DFT results

Formula  Symmetry  experiment  Theory  Remark  Formation energy from the elements [eV/atom]
Sn2Zr  Fddd, orthorhombic  -  OFR2  -  -0.5
B1 gallium(III) antimonide  -  GaSb (F-43m): formation enthalpy -41.8 kJ/mol, or -0.217 eV/atom (298 K)  RPA@r²SCAN  -  0.0
In3Se  R-3m, rhombohedral  -  PBEsol+D3(BJ)  doubtful: it includes the strain energy of another functional's geometry  -0.2
Cd3S4Sn  P4/mmm, tetragonal  -  HSE06  -  -0.6